We ran r2SCAN on MgBe6C2N2 [P-4m2] and found that its net spin moment is 0.00 Bohr magnetons per atom.
We ran r2SCAN+rVV10 on BiSbF [P21/m] and found that its volumetric mass density is 7.48 g/cm^3, its signed distance to the hull of all other phases (positive above) is 116 meV atom⁻¹, its E_coh is 3.15 eV/atom and its N(EF) is 0.02 per eV per atom.
When MgCoS2 [I-42d] is calculated with r2SCAN+rVV10, the highest magnetic moment on any atom is 2.28 μB, the magnetisation μ0M is 0.00 T and the magnetic energy difference ΔE = E_other − EFM (lowest-energy other order) is -92 meV per magnetic atom.
When Cs4SnTe4 [I-42m] is calculated with r2SCAN+rVV10, the mean atomic volume is 49.8 A^3/atom.
When Zr7Mn2Ru2AlO2 [Imm2] is calculated with r2SCAN, the incompressibility is 142 GPa.
We ran r2SCAN on Fe4Co [I4/mmm] and found that its enthalpy of formation is -0.11 eV/atom.
When ErZrSbO5 [C2/m] is calculated with r2SCAN+rVV10, the enthalpy of formation is -3.13 eV/atom.
When Al2WN4 [Cc] is calculated with r2SCAN, the computed band gap is 2.53 eV.